Calculated properties

At the LAK level, interstitial Cl in a stack of orthorhombic Hf0.5Zr0.5O2 between TiN(111) electrodes with 5.6 more O per nm² (1.5 Å from the terminating plane of the electrode at interface 1, density per area 6.3×10¹³ cm⁻²) (remark: one site in one model; the defect moves or rebonds away from this site; the oxide holds a little charge at the Fermi level; only its sign was checked against measurements) shows an electron injection barrier shift (positive = EWF increase) of -0.06 eV. According to LAK, an O vacancy in a stack of amorphous SiO2 sandwiched between Ru(0001) electrodes, with an excess of 1.1 O per nm² (in a-SiO2, 3.8 Å from the outermost atomic plane of the electrode at interface 1, coordinated by 2 Si, 10.5×10¹³ cm⁻²) (remark: one site in one model; only its sign was checked against measurements) has an electron injection barrier shift (positive = EWF increase) of 0.04 eV. At the LAK level, the H interstitial in an o-phase Hf0.5Zr0.5O2 MIM capacitor (W(001) electrodes) (1.4 Å from the terminating plane of the electrode at interface 1, density per area 7.5×10¹³ cm⁻²) (remark: one site in one model; only its sign was checked against measurements) shows an electron injection barrier shift (positive = EWF increase) of -0.01 eV. According to LAK, substitutional Al at the Hf site in an amorphous HfO2 stack between Ti3AlC(001) electrodes (2.9 Å from the outermost atomic plane of the electrode at interface 1, coordinated by 1 Al and 5 O, 7.2×10¹³ cm⁻²) (remark: one site in one model; includes a wider rearrangement of the stack; another form of the defect shifts it differently; only its sign was checked against measurements) has an electron injection barrier shift (positive = EWF increase) of -0.19 eV. According to DFT-PBEsol, substitutional O at the N site in an amorphous Ta2O5 stack between TiN(001) electrodes (4.2 angstrom beneath interface no. 1 within the electrode, bonding partners 6 Ti, 8.6×10¹³ per square centimetre) (remark: one site in one model; the oxide holds a little charge at the Fermi level; only its sign was checked against measurements) has an electron injection barrier shift (positive = EWF increase) of 0.01 eV. At the DFT-HSE06 level, Nb on Hf's site in a stack of monoclinic HfO2(010) between TiN(001) electrodes (within the monoclinic HfO2 layer, d = 3.1 Å from the electrode's outermost plane, interface 1, 7 O neighbours, 9.4×10¹³ cm^-2) (remark: one site in one model; includes another atom's leaving its site; includes a wider rearrangement of the stack; another form of the defect shifts it differently; only its sign was checked against measurements) shows an electron injection barrier shift (positive = EWF increase) of 0.19 eV. At the DFT-r2SCAN level, La on Hf's site in a stack of amorphous HfO2 and amorphous SiO2 between TiN(001) electrodes with 1.7 more O per nm² (2.9 Å from the electrode surface plane at interface 1 (a-HfO2), coordinated by 1 N + 6 O, 8.6×10¹³ cm⁻²) (remark: one site in one model; includes a wider rearrangement of the stack; only its sign was checked against measurements) shows an electron injection barrier shift (positive = EWF increase) of -0.07 eV. According to DFT-r2SCAN, a vacancy on an O site in a stack of amorphous HfO2 with TaN(001) electrodes on both sides (2.1 Å from the outermost atomic plane of the electrode at interface 1, coordinated by 3 Hf and 1 Ta, 8.0×10¹³ cm⁻²) (remark: one site in one model; only its sign was checked against measurements) has an electron injection barrier shift (positive = EWF increase) of 0.07 eV. At the DFT-r2SCAN level, the H_O substitutional defect in an Mo(110)/amorphous Al2O3/Mo(110) metal-insulator-metal stack (0.9 Å from the outermost atomic plane of the electrode at interface 1, coordinated by 1 Al and 3 Mo, 8.9×10¹³ cm⁻²) (remark: one site in one model; the defect moves or rebonds away from this site; includes a wider rearrangement of the stack; another form of the defect shifts it differently; only its sign was checked against measurements) shows an electron injection barrier shift (positive = EWF increase) of -0.12 eV. According to DFT-HSE06, TiN(001)/m-ZrO2(010)/TiN(001) stack with 5.5 excess O nm⁻² and an interstitial Cl (2.3 Å from the terminating plane of the electrode at interface 1, density per area 9.2×10¹³ cm⁻²) (remark: one site in one model; only its sign was checked against measurements) has an electron injection barrier shift (positive = EWF increase) of 0.07 eV. At the DFT-HSE06 level, H on O's site in a stack of monoclinic HfO2(010) between W(110) electrodes (1.5 Å from the electrode's outer plane at interface 1, at a site bonded to 1 Hf + 2 W, 9.4×10¹³ per cm²) (remark: one site in one model; includes another atom's leaving its site; only its sign was checked against measurements) shows an electron injection barrier shift (positive = EWF increase) of -0.04 eV. According to DFT-PBEsol, a C vacancy in a stack of monoclinic HfO2(001) between TaC(001) electrodes (4.4 angstrom beneath interface no. 1 within the electrode, bonding partners 6 Ta, 7.5×10¹³ per square centimetre) (remark: one site in one model; only its sign was checked against measurements) has an electron injection barrier shift (positive = EWF increase) of -0.01 eV. At the DFT-HSE06 level, Al substituting for Mo in an amorphous SiO2 capacitor with Mo(110) electrodes and 1.8 additional O atoms per nm² (topmost electrode plane facing the oxide at interface 1, 6 Mo + 2 O ligands, Ns = 8.9×10¹³ cm⁻²) (remark: one site in one model; includes a wider rearrangement of the stack; only its sign was checked against measurements) shows an electron injection barrier shift (positive = EWF increase) of 0.00 eV. According to DFT-PBEsol, O interstitial in an Ru(0001)/amorphous HfO2/Ru(0001) stack (3.5 angstrom beneath interface no. 1 within the electrode, 10.5×10¹³ per square centimetre) (remark: one site in one model; only its sign was checked against measurements) has an electron injection barrier shift (positive = EWF increase) of 0.03 eV. According to DFT-PBEsol, substitutional N_O in the a-Al2O3-based stack between TaN(001) electrodes, O excess 4.8 nm⁻² (2.1 Å from the outermost atomic plane of the electrode at interface 1, coordinated by 2 Al and 1 Ta, 8.0×10¹³ cm⁻²) (remark: one site in one model; only its sign was checked against measurements) has an electron injection barrier shift (positive = EWF increase) of 0.03 eV. At the LAK level, C on O's site in a stack of amorphous SiO2 between TiN(001) electrodes with 1.7 more O per nm² (2.7 Å from the electrode's outer plane at interface 1, at a site bonded to 2 Si + 1 Ti, 8.6×10¹³ per cm²) (remark: one site in one model; the defect moves or rebonds away from this site; includes another atom's leaving its site; another form of the defect shifts it differently; only its sign was checked against measurements) shows an electron injection barrier shift (positive = EWF increase) of 0.54 eV.